C6H8I4Hg2N2 (space group P-1); PET-MAD-S 1.6+D3(BJ) (machine-learned potential); shear modulus (Hill average) 4.25 GPa; Young's modulus (Hill average) 11.13 GPa; Poisson's ratio (Hill average) 0.309
hafnium disulfide (HfS<sub>2</sub>) (space group P-3m1, No. 164), on the lattice of HfSe2; optB88-vdW; shear modulus (Hill average) 15.39 GPa; Young's modulus (Hill average) 34.04 GPa; elastic constant C11 107.9 GPa; elastic constant C12 11.98 GPa; elastic constant C13 -2.75 GPa
KCaHgSb (space group P-43m, No. 215), on the lattice of KBaHgSb; r2SCAN; shear modulus (Hill average) 10.39 GPa; Young's modulus (Hill average) 24.43 GPa; elastic constant C11 35.58 GPa; elastic constant C12 1.08 GPa; elastic constant C44 7.30 GPa
Sr<sub>2</sub>RuZnO<sub>6</sub> (space group C2/m, No. 12); CHGNet 0.3.0 (machine-learned potential); shear modulus (Hill average) 33.61 GPa; Young's modulus (Hill average) 92.39 GPa; Poisson's ratio (Hill average) 0.374; longitudinal speed of sound in a polycrystal 5.406 km/s; transverse speed of sound in a polycrystal 2.421 km/s; elastic Debye temperature 348.8 K
MnPb2 (space group I4/mcm); MACE-MPA-0 (machine-learned potential) (remark: not the ground state); shear modulus (Hill average) 15.82 GPa; Young's modulus (Hill average) 42.41 GPa; elastic constant C11 63.60 GPa; elastic constant C12 35.92 GPa; elastic constant C13 33.19 GPa; elastic constant C33 67.53 GPa
RbPbBi (space group P6<sub>3</sub>mc, No. 186); PBEsol; shear modulus (Hill average) 9.48 GPa; Young's modulus (Hill average) 24.35 GPa; elastic constant C11 32.66 GPa; elastic constant C12 15.80 GPa; elastic constant C13 12.23 GPa
Hg5S4Te (space group I-4); MACE-MPA-0 (machine-learned potential); shear modulus (Hill average) 13.66 GPa; Young's modulus (Hill average) 36.91 GPa; elastic constant C11 56.20 GPa; elastic constant C12 31.18 GPa; elastic constant C13 36.41 GPa; elastic constant C33 51.96 GPa
CaWO3 (space group Imma); SevenNet-0 (machine-learned potential); shear modulus (Hill average) 30.95 GPa; Young's modulus (Hill average) 86.85 GPa; highest zone-centre vibration of the computed cell 643.5 cm⁻¹; Poisson's ratio (Hill average) 0.403; longitudinal speed of sound in a polycrystal 5.212 km/s; transverse speed of sound in a polycrystal 2.099 km/s
AlPb<sub>2</sub>NbO<sub>6</sub> (space group Amm2, No. 38); MACE-MPA-0 (machine-learned potential) (remark: doubtful: the cell is unstable against strain in DFT); shear modulus (Hill average) 44.47 GPa; Young's modulus (Hill average) 117.6 GPa; Poisson's ratio (Hill average) 0.322; longitudinal speed of sound in a polycrystal 4.590 km/s; transverse speed of sound in a polycrystal 2.350 km/s; elastic Debye temperature 333.4 K
NbMoAuAl5 (space group Pmm2); PET-MAD-S 1.6 (machine-learned potential); shear modulus (Hill average) 90.74 GPa; Young's modulus (Hill average) 223.1 GPa; Poisson's ratio (Hill average) 0.229; longitudinal speed of sound in a polycrystal 6.088 km/s; transverse speed of sound in a polycrystal 3.608 km/s; elastic Debye temperature 477.1 K
Mg4Cd2STe5 (space group P3m1); PET-MAD-S 1.6 (machine-learned potential); shear modulus (Hill average) 23.14 GPa; Young's modulus (Hill average) 60.21 GPa; elastic constant C11 84.12 GPa; elastic constant C12 33.90 GPa; elastic constant C13 32.09 GPa; elastic constant C33 89.67 GPa
germanium monosulfide (GeS) (space group P2<sub>1</sub>/m, No. 11); rev-vdW-DF2; shear modulus (Hill average) 23.03 GPa; Young's modulus (Hill average) 46.14 GPa
Ta3Pd (space group Cmmm), at 8 GPa; PET-OMat-S (machine-learned potential); shear modulus (Hill average) 68.08 GPa; Young's modulus (Hill average) 185.4 GPa; Poisson's ratio (Hill average) 0.362; longitudinal speed of sound in a polycrystal 4.419 km/s; transverse speed of sound in a polycrystal 2.055 km/s; elastic Debye temperature 269.5 K
Pb<sub>2</sub>GeZnTe<sub>4</sub> (space group Cmmm, No. 65); PET-OMat-S (machine-learned potential); shear modulus (Hill average) 17.61 GPa; Young's modulus (Hill average) 44.55 GPa; Poisson's ratio (Hill average) 0.265; longitudinal speed of sound in a polycrystal 2.810 km/s; transverse speed of sound in a polycrystal 1.589 km/s; elastic Debye temperature 166.3 K
Zn<sub>2</sub>Hg<sub>3</sub>Te<sub>5</sub> (space group I-4m2, No. 119), on the lattice of Cd2Hg3Te5; PET-OMat-S+D3(BJ) (machine-learned potential); shear modulus (Hill average) 15.76 GPa; Young's modulus (Hill average) 39.46 GPa; elastic constant C11 51.14 GPa; elastic constant C12 8.19 GPa; elastic constant C13 20.34 GPa; elastic constant C33 38.38 GPa
vanadium ditelluride (VTe<sub>2</sub>) (space group P-3m1, No. 164); rVV10 (remark: doubtful: the cell is unstable against strain in DFT); shear modulus (Hill average) 9.29 GPa; Young's modulus (Hill average) 25.65 GPa; elastic constant C11 53.73 GPa; elastic constant C12 43.24 GPa; elastic constant C13 25.05 GPa; elastic constant C33 40.88 GPa
Mg2MoO4 (space group C2/c); PET-OMat-S+D3(BJ) (machine-learned potential); shear modulus (Hill average) 15.54 GPa; Young's modulus (Hill average) 41.72 GPa; Poisson's ratio (Hill average) 0.342; longitudinal speed of sound in a polycrystal 4.615 km/s; transverse speed of sound in a polycrystal 2.261 km/s; elastic Debye temperature 298.3 K
Fe<sub>5</sub>Al<sub>3</sub> (space group Cmmm, No. 65); PET-OMat-S (machine-learned potential); shear modulus (Hill average) 83.38 GPa; Young's modulus (Hill average) 208.2 GPa; Poisson's ratio (Hill average) 0.248; longitudinal speed of sound in a polycrystal 6.220 km/s; transverse speed of sound in a polycrystal 3.599 km/s; elastic Debye temperature 525.2 K
TaMoSi (space group P-62m, No. 189); PET-OMat-S (machine-learned potential); shear modulus (Hill average) 120.6 GPa; Young's modulus (Hill average) 305.4 GPa; elastic constant C11 384.4 GPa; elastic constant C12 143.5 GPa; elastic constant C13 150.0 GPa; elastic constant C33 307.4 GPa
MnAl<sub>2</sub>B<sub>2</sub> (space group P4/mbm, No. 127); HSE06 (remark: doubtful); shear modulus (Hill average) 103.6 GPa; Young's modulus (Hill average) 254.2 GPa; elastic constant C11 376.7 GPa; elastic constant C12 89.38 GPa; elastic constant C13 46.57 GPa; elastic constant C33 293.2 GPa
Nb<sub>2</sub>CoAl<sub>4</sub> (space group Cm, No. 8); PET-OMat-S (machine-learned potential); shear modulus (Hill average) 49.55 GPa; Young's modulus (Hill average) 131.3 GPa; Poisson's ratio (Hill average) 0.325; longitudinal speed of sound in a polycrystal 5.949 km/s; transverse speed of sound in a polycrystal 3.032 km/s; elastic Debye temperature 405.5 K
AgCu<sub>2</sub>Ga<sub>5</sub> (space group Cm, No. 8); PET-OMat-S (machine-learned potential); shear modulus (Hill average) 10.23 GPa; Young's modulus (Hill average) 29.18 GPa; Poisson's ratio (Hill average) 0.426; longitudinal speed of sound in a polycrystal 3.282 km/s; transverse speed of sound in a polycrystal 1.177 km/s; elastic Debye temperature 156.7 K
GaAl<sub>3</sub>P<sub>3</sub>As (space group R3m, No. 160), on the lattice of GaAl3P3Sb; GFN1-xTB (tight binding); shear modulus (Hill average) 31.63 GPa; Young's modulus (Hill average) 79.89 GPa; elastic constant C11 102.0 GPa; elastic constant C12 34.64 GPa; elastic constant C13 29.92 GPa; elastic constant C33 112.2 GPa
SrGa<sub>2</sub>P<sub>2</sub> (space group P6<sub>3</sub>/mmc, No. 194); r2SCAN; shear modulus (Hill average) 50.35 GPa; Young's modulus (Hill average) 121.1 GPa; elastic constant C11 135.3 GPa; elastic constant C12 37.37 GPa; elastic constant C13 32.12 GPa